First-principles data

| crystal | symmetry | system | theory | remark | result |
|---|---|---|---|---|---|
| TaW | Pm-3m, no. 221 | neutral antisite Ta on the W sublattice, 32-atom cell, Ta-rich | PBEsol | doubtful: it includes the strain energy of another functional's geometry | E_form -0.07 eV |
| B19 TiAu | Pmma, no. 51 | - | PBE | - | total magnetic moment per atom 0.32 μ_B/atom |
| RbRu2Ge2 | Fddd, no. 70 | (010)-oriented surface, 10.6 Å film | optB88-vdW | doubtful: it includes the strain energy of another functional's geometry | surface energy 1.31 J m⁻² |
| Co3S4 (tricobalt tetrasulfide) | I41/amd, no. 141 | neutral Co self-interstitial, 28-atom cell, Co-rich | PET-OMat-S (machine-learned potential) | - | E_form 0.42 eV |
| SnGe6Si3 | R3m | Ga substituting for Ge (site 3 of 6), 1 in 18 | PET-OMAD-S (machine-learned potential) | - | substitutional energy 0.02 eV |
| CuGaAl | F-43m, no. 216 | (110)-oriented surface, 8.1 Å film | PBEsol | - | surface energy 1.30 J m⁻² |
| Y2Sc3AlIn2N8 | Pmm2, no. 25 | - | PBE | - | atomic volume 12.4 Å³/atom |
| SrMg2FeH8 | P-3m1, no. 164 | (10-10)-oriented surface, 7.8 Å film | HSE06 | doubtful | CBM depth below vacuum 1.50 eV |